First-principles data

| Compound | Case | Method | Remark | Result |
|---|---|---|---|---|
| monoclinic HfO2(001) film with Ti3AlC(001) top and bottom electrodes | Ti atom (bonded to 1 C at 2.08 Å, 4 Al at 2.77 to 2.92 Å and 4 Ti at 2.88 to 2.98 Å; 3.3 Å from the defect's centre; 4.1 Å into the electrode from the electrode's outer plane) at Cl on C's site (0.8 Å into the electrode from the electrode's outer plane) in a stack | PBEsol ΔSCF on r2SCAN geometries | atoms' shifts narrowly missed their lab check; one small model of the interface; includes a wider rearrangement of the stack; the stack's own moments are left out | Ti 2p BE shift vs. the same atom without the defect -0.12 eV; initial-state Ti 2p binding energy shift relative to the same atom in the defect-free structure -0.07 eV; core-hole screening contribution to the Ti 2p shift with respect to the same atom in the absence of the defect -0.05 eV |
| rutile titanium(IV) oxide | technetium-on-titanium substitution (Tc_{Ti}), charge +3, atom: Ti with 6 O at 1.83 to 2.14 Å, 3.6 Å from the defect | HSE06 ΔSCF on r2SCAN geometries | such values missed their lab check, which had only other elements | Ti 2p XPS chemical shift relative to the defect-free host -0.14 eV |